Calculated properties

r²SCAN gives the (010) surface plane of KCu2VS4 (Ama2, No. 40) a γ_surf of 0.15 J/m².
r²SCAN gives the (001) surface of Eu3Pd3ZnAs4 (Pmmm) a γ_surf of 0.94 J/m².
r²SCAN+rVV10 gives the (111) surface plane of CsLiSO3·2H2O (Cm, No. 8) (remark: may be polar) a γ_surf of 0.40 J/m².
r²SCAN gives the (111) surface plane of NiAuSn (Pnma, No. 62) (spin-paired calculation) a γ_surf of 1.04 J/m².
r²SCAN predicts that the (201) surface plane of Ti2TaSi2 (P4/mbm, No. 127) has a γ_surf of 2.38 J/m².
r²SCAN gives the (113) surface plane of Mg3MnTe4 (P-4m2, No. 115) a γ_surf of 0.45 J/m².
r²SCAN+rVV10 gives the (201) surface of Sn3Se4 (Cmmm) a γ_surf of 0.34 J/m².
r²SCAN gives the (100) surface plane of HfFeAl (Cmcm, No. 63) a γ_surf of 2.26 J/m².